Calculated properties

amorphous InGaZnO4 of low density (4.75 g/cm³), 24 Ga atoms, defect-free, quenched sample 8 by LAK on r²SCAN geometries (remark: such values missed their lab check; a learned potential made the glass) → avg. ⁷¹Ga QCC magnitude (C_Q, all sites) 17.6 MHz, ⟨abs(C_Q)⟩ of ⁷¹Ga over the 23 sites with 4 Ga–O bonds each 17.3 MHz
amorphous In-Ga-Zn oxide (In:Ga:Zn = 1:1:4), O atom (bonded to 1 In and 3 Zn at 1.94 to 2.20 Å) (the higher in coupling of 2 such), defect-free, quenched sample 1 by LAK on r²SCAN geometries (remark: such values missed their lab check; a learned potential made the glass) → NQCC C_Q for ¹⁷O 2.47 MHz
an O vacancy with added H and F near the interface of amorphous Al2O3 on amorphous InGaZnO4, 1.5 Å into the amorphous InGaZnO4 from interface 1 by r2SCAN meta-GGA (remark: one site in one model; shallow levels aren't counted) → q for E_VBM ≤ E_F ≤ E_CBM in a-InGaZnO4 2 e
freestanding HfO2 membrane with (111) faces and 5 cation layers, derived from the polar oIII polymorph (Pca2_1), polar axis c, with 1 × (F⁻ added on the positive face and H⁺ added on the negative face) per 45 Å² cell by r²SCAN+rVV10 (remark: not checked against measurements) → mean d(M–O_4c) at the P⁺ surface 2.17 Å, avg. Bader charge of O (CN = 4, +P surface) -1.35 e
surface-bound CN on the mixed Si/Ti-terminated (0001) plane of Ti5Si3, 1.44 nm² cell by rev-vdW-DF2 (remark: not checked against measurements; the surface itself rearranges; the program warned about an electronic state) → integral formation energy per adsorbate at 5.6 nm⁻² coverage, vs. CH4(g), NH3(g) and H2(g) 1.52 eV, integral formation energy per adsorbate at 11.1 nm⁻² coverage, vs. CH4(g), NH3(g) and H2(g) 2.15 eV
NH3 on anatase TiO2(101) with a fluorinated surface of 5.2 terminal F and 5.2 bridging F per nm², coverage 0.86 per nm², intact by r²SCAN+rVV10 → sum of the net atomic Bader charges over the adsorbate 0.19 e, vacuum level shift upon adsorption -0.83 eV
gas-phase dissociative ionization e⁻ + Ir(acac)(chd) → Ir(chd)⁺ + acac + 2 e⁻, acac: acetylacetonato, chd: 1,3-cyclohexadiene by PBE0-D3(BJ)//ωB97X-D3(BJ) (remark: not checked against measurements) → thermodynamic threshold energy at 0 K 11.16 eV
the reaction SiHF2* → SiHF* + F* on Si-terminated tetragonal MoSi2(112) by r²SCAN+rVV10//rev-vdW-DF2 (remark: the same calculation in rev-vdW-DF2 missed its lab check; the saddle is mainly another motion than the bond's breaking) → transition-state energy relative to the adsorbed reactant 0.38 eV